DFT results

We ran HISS on an O vacancy with added 2 H near the interface of amorphous SiO2 on amorphous InGaZnO4 (model 2) (3.2 Å into the amorphous InGaZnO4 from interface 1) (remark: one site in one model; the defect moves or rebonds away from this site; a lower state of another sort isn't counted; an unsure charge correction; a lower structure may be missing; the passivant doesn't stay bonded at the defect; its depth differs with its charge; not checked against measurements) and found that its binding energy (positive if bound) relative to 2 free H atoms (charge +2 before and after) is 5.11 eV. When V_O–2H complex near the interface of a-Al2O3 on a-SiO2 (in the amorphous SiO2, 0.5 Å away from interface 1) is calculated with r²SCAN (remark: one site in one model; the passivant doesn't stay bonded at the defect; a nearby site is lower; a lower state of another sort isn't counted; not checked against measurements), the binding energy (positive if bound) relative to 2 free H atoms (charge +1 before and after) is 4.62 eV. When a V_O–2H complex near the a-HfO2/a-SiO2 interface in model 2 (in the amorphous HfO2, 1.0 Å away from interface 1) is calculated with r²SCAN (remark: one site in one model; a lower structure may be missing; the passivant doesn't stay bonded at the defect; a nearby site is lower; a lower state of another sort isn't counted; not checked against measurements), the binding energy (positive if bound) relative to 2 free H atoms (Fermi level at the VBM of amorphous HfO2) is 8.93 eV. When a Ga vacancy with 2 added H near the amorphous Al2O3/amorphous InGaZnO4 interface (in the amorphous InGaZnO4, 2.2 Å away from interface 1) is calculated with r²SCAN (remark: one site in one model; an unsure charge correction; the passivant doesn't stay bonded at the defect; includes a wider rearrangement of the stack; not checked against measurements), the binding energy (positive if bound) relative to 2 free H atoms (charge -1 before and after) is 8.95 eV, the binding energy (positive if bound) relative to 2 free H atoms (Fermi level at mid-gap of amorphous InGaZnO4) is 8.95 eV and the binding energy (positive if bound) relative to 2 free H atoms (Fermi level at the CBM of amorphous InGaZnO4) is 7.89 eV.